Task: estimate the PBEsol on rescaled r2SCAN geometries result for migration of the iodine interstitial in tantalum nitride [P-62m] (stable configuration: substitutional I on the N sublattice plus the ejected N atom) (remark: not checked against measurements; the small cell strains the interstitial, raising its energy; the small cell strains the saddle, raising its energy; a lower path may have been missed).
Answer: classical migration barrier in the [001] direction (no zero-point correction) 3.71 eV and diffusion barrier along [001] with r2SCAN zero-point correction 3.70 eV

Q: What does r2SCAN+rVV10 on rescaled r2SCAN geometries give for migration of the phosphorus interstitial in iridium oxide [P4_2/mnm] (remark: not checked against measurements; reaching this path from the most stable site may cost more)?
A: The classical migration barrier in the [001] direction (no zero-point correction) is 2.31 eV and the diffusion barrier along [001] with r2SCAN zero-point correction is 2.24 eV.